First-principles data

Task: estimate the PBEsol result for LaMnSi3 in Fmm2 (remark: doubtful: it relaxed to a cell whose proportions differ from the given one's by over 8%).
Answer: mean atomic volume 17 Å3/atom

Q: What does PBEsol give for Ga3BN2P2 in P-4m2?
A: The compression modulus is 146 GPa.